Simulation summary

| formula | space group | system | functional | remark | result |
|---|---|---|---|---|---|
| barytocalcite CaBaC2O6 | - | (010) face, d_slab = 5.2 Å | DFT-PBEsol | - | electron affinity 2.15 eV |
| NbPd2Al | P4/mmm | neutral Nb-on-Pd antisite, 32-atom cell, from the pure elements | DFT (r2SCAN) | - | formation energy 1.56 eV |
| GaFe6Ge | Fm-3m, No. 225 | - | DFT-PBEsol | - | net magnetic moment 1.67 μB/atom |
| Zn7Cu4La3 | C2/m, No. 12 | neutral zinc monovacancy (V_Zn) (next to 3 Cu and 5 Zn), vs. pure elements, 28 atoms/cell | DFT (r2SCAN) | - | formation energy 1.36 eV |
| Al3InPAs3 | P3m1, No. 156 | (11-20) face, d_slab = 8.1 Å | r2SCAN+D3(BJ) | doubtful: it includes the strain energy of another functional's geometry | surface energy 0.81 J/m2 |
| Ta2W3S10 | Cm | sheet, 1 layer | HSE06+D3(BJ) | - | density of states within about 0.2 eV of the Fermi level 0.226 states/eV per atom |
| Ni3Ba2NaO6 | Fmmm, No. 69 | neutral sodium interstitial (Na_i), 24-atom simulation cell | DFT-PBEsol | - | net spin moment of the cell 1 μB; largest spin moment on one atom 0.196 μB |
| Al4PtCo3 | Im-3m, No. 229 | - | DFT-PBEsol | - | net magnetic moment 0.16 μB/atom |
| Pd3NbZr4 | P4/mmm, No. 123 | - | DFT (LDA) | doubtful: it includes the strain energy of another functional's geometry | formation energy -0.45 eV/atom |
| nickel (Ni) | Fm-3m, No. 225 | lead at a substitutional site (Pb_Ni), 1 of 27 replaced | DFT (r2SCAN) | doubtful | net spin moment of the cell 16.77 μB |
| AlAuTi | P-6m2, No. 187 | - | DFT (r2SCAN) | - | formation energy -0.51 eV/atom |
| Pt8Fe2Mn | C2/m, No. 12 | (100) face, d_slab = 13.3 Å | DFT-PBEsol | - | work function 4.68 eV |
| PtNb5 | P-1, No. 2 | - | DFT (r2SCAN) | - | lattice constant a 3.380 Å; lattice constant b 5.376 Å; lattice constant c 6.414 Å; density 10.43 g/cm³; mean distance to the nearest neighbour 2.813 Å; mean distance from Pt to its 14 nearest neighbours 3.022 Å |
| Th2S3-type titanium(III) oxide | Pnma, No. 62 | - | r2SCAN50+SOC | - | calculated gap between filled and empty levels 3.642 eV |
| Ir4VLa2Si3 | P-4m2, No. 115 | neutral iridium monovacancy (v_Ir) (site 2 of 3), 30-atom simulation cell | DFT (r2SCAN) | - | density of states within about 0.4 eV of the Fermi level 0.610 states/eV per atom; spin polarisation near the Fermi level -6.95 %; net spin moment of the cell 3.257 μB; largest spin moment on one atom 1.028 μB |
| GaCoSc2 | Fm-3m, No. 225 | (110) face, d_slab = 9.0 Å | DFT (LDA) | not the ground state; doubtful: it includes the strain energy of another functional's geometry | surface energy 1.41 J/m2 |